Simulation summary

Q: What does MACE-MPA-0 (machine-learned potential) give for Mg2SiO4 in Imma?
A: The formation energy is -2.81 eV per atom.
In experiments on Mg2SiO4 (Pnma), the formation enthalpy is -2174 kJ/mol (298 K).

Task: estimate the DFT-LDA result for Cs$_2$SrHgCl$_6$ in Fm$\bar{3}$m.
Answer: formation energy -1.94 eV per atom

Task: estimate the SOGGA11 result for Zr4Nb4Al3Ga in Amm2.
Answer: formation energy -0.36 eV per atom

Q: What does DFT (PBEsol) give for pyrite PtP$_2$?
A: The formation energy is -0.79 eV per atom.

Task: estimate the r2SCAN meta-GGA result for Lu$_3$MoO$_6$ in R$\bar{3}$ (remark: doubtful: it includes the strain energy of another functional's geometry).
Answer: formation energy -3.26 eV per atom

Task: estimate the DFT (PBEsol) result for K3YLu2Te6 in C2/m.
Answer: formation energy -1.34 eV per atom

Task: estimate the OFR2 result for Ba$_2$SrAl$_2$As$_4$ in C2/m.
Answer: formation energy -1.06 eV per atom

Q: What does OFR2 give for YAu5 in P-62m?
A: The formation energy is -0.44 eV per atom.

Task: estimate the HSE06 hybrid DFT result for Zr$_6$CuSn in Pm$\bar{3}$.
Answer: formation energy -0.17 eV per atom

Q: What does vdW-DF give for HfMnAu$_4$ in P4/mmm (remark: doubtful: it includes the strain energy of another functional's geometry)?
A: The formation energy is -0.28 eV per atom.

Task: estimate the HSE06 hybrid DFT result for CoSnPb in Ima2.
Answer: formation energy 0.37 eV per atom

Task: estimate the r2SCAN meta-GGA result for CsTbS$_2$ in P6$_3$/mmc.
Answer: formation energy -2.19 eV per atom